Simulation summary

r2SCAN predicts that W on Ga's site with added H near the interface of amorphous SiO2 on β-Ga2O3(-201) (β-Ga2O3, d = 2.6 Å from interface 1) (remark: one site in one model; includes a wider rearrangement of the stack; its depth differs with its charge; not checked against measurements) has a (+2/+1) charge transition level above the VBM of β-Ga2O3 of 2.04 eV.